Calculations on trigonal Pt₃Se₄Te₂ (P3m1) ((0001)-plane biaxial strain: +2%, cell clamped out of plane) with rev-vdW-DF2 yield an electronic density of states near the Fermi level (within about 0.2 eV) of 0.347 states/eV per atom, a strain energy of 11.55 meV atom⁻¹ and an average in-plane stress (σ_xx + σ_yy)/2 (tensile > 0) of 4.073 GPa.

With DFT (PBEsol), we obtain for hexagonal hafnium nitride (HfN) (P6₃/mmc) (at 5 GPa) an electronic density of states near the Fermi level (within about 0.2 eV) of 0.249 states/eV per atom.

With PBE+SOC, we obtain for tetragonal CdSiSb₂ (P4/mmm) (lattice fixed to that of ZnSiSb₂) an electronic density of states near the Fermi level (within about 0.2 eV) of 0.480 states/eV per atom.

With DFT (PBE), we obtain for trigonal cobalt nickel telluride (CoNiTe₂) (P3̄m1) (at 20 GPa) an electronic density of states near the Fermi level (within about 0.2 eV) of 0.640 states/eV per atom and a mean Fermi velocity ⟨v_F⟩ of 3.801 10⁵ m/s.